We ran HSE06 ΔSCF on r²SCAN+rVV10 geometries on a C atom (in C4H12N2Sn, which has no bond to the surface; bonded to 3 H and N; one of 4 alike) of reacted Sn(NMe2)4 (split into C4H12N2Sn (with no bond to the surface), C2H6N (on Si) and C3H9N (with CH3 from the slab, with no bond to the surface)) on (101) surface of α-cristobalite SiO2 bearing 2.4 trimethylsiloxy and 2.4 OH groups per square nanometer (at a coverage of 0.61/nm²) (remark: its lab check passed, but had no case like this; one of several forms of this termination; other products may be lower) and found that its C 1s XPS binding energy referred to the vacuum level of the surface before adsorption and calibrated to a single measured peak is 289.90 eV.